With HSEsol, we obtain for the (110) Mg2TaN3 surface (C2/c) (film thickness 14.9 Å) a calculated E_g of 2.88 eV.

With HISS, we obtain for the (110) RhAg3Zn4 surface (P4/mmm) (film thickness 6.5 Å) a calculated E_g of 0.00 eV.

With r2SCAN, we obtain for La3FeAl3Si2 (P-62m) a mean density of states in a window of roughly ±0.2 eV centred on E_F of 0.530 states/eV per atom.

Calculations on Hf5Zr2N2 (C2/m) with vdW-DF2 yield a mean density of states in a window of roughly ±0.4 eV centred on E_F of 0.874 states/eV per atom.

Calculations on the (010) surface of ZrTiPt2Si2 (Pmc21) (22.3 Å film) with HSE06 yield a work function of 3.79 eV.

Calculations on a neutral P monovacancy in RhAgP2O8 (C2/m) (vs. pure elements, 36 atoms/cell) with HSE06 (remark: doubtful: it includes the strain energy of another functional's geometry) yield a formation energy of 10.41 eV.

With PBEsol, we obtain for Ag2Cu3AuI8 (C2) a formation energy per atom of -0.30 eV/atom.

Calculations on substitutional Cd on the Sn site in A15 Ta3Sn (12.5% Cd doping) with r2SCAN yield a lattice parameter along the a axis of 5.292 angstrom, an average distance from the dopant site to its 12 nearest neighbors of 2.971 angstrom and a per-atom volume change ΔV/V_0 of -0.163 %.

Calculations on substitutional Sb on the Al site in zinc-blende AlN (sublattice concentration 1/27) with r²SCAN+rVV10 yield a total spin moment per cell of 0.000 Bohr magnetons and a largest atomic spin magnetic moment of 0.000 Bohr magnetons.

Calculations on ZrTa2 (P63/mmc) with PET-MAD-S 1.6 (machine-learned potential) yield a formation energy per atom of -0.06 eV/atom.

With PBEsol, we obtain for Ir2CoPt (P4mm) a lattice parameter along the a axis of 2.690 angstrom and a lattice parameter c of 7.426 angstrom.

With r2SCAN, we obtain for a (0001) thin film of Zr3In (thickness of about 10 Å, with substitution of the outermost In by Al) a work function of 4.02 eV.

With r²SCAN+rVV10+SOC, we obtain for CaCu4Al7Pb (P1) (intermediate pair) a mean density of states in a window of roughly ±0.4 eV centred on E_F of 0.260 states/eV per atom.

Calculations on a neutral Pd vacancy in Sr2Pd3Ge (R-3m) (24-atom cell, from the pure elements) with LDA (remark: doubtful: it includes the strain energy of another functional's geometry) yield a formation energy of 1.71 eV.

With r2SCAN, we obtain for the (10-11) Mg4YCu2 surface (R-3m) (film thickness 4.1 Å) an average nearest-neighbor distance of 2.672 angstrom, a film thickness t from the outermost nuclear positions of 4.143 angstrom and a closest atom–atom distance of 2.634 angstrom.

Calculations on a (101) thin film of Zr3Fe2Au (thickness ≈ 9 Å, indices referred to the ordered cell, Ru substituted for the outermost Fe) with HSE06 yield a net magnetic moment μ of 0.20 μB/atom.